Calculated properties

Task: estimate the SCAN result for Ge1 O8 Si2 Sn1 (space group P-1) (remark: doubtful: it includes the strain energy of another functional's geometry).
Answer: energy of mixing from GeSiO4 and SnSiO4 in the P21/c structure 18.23 meV/atom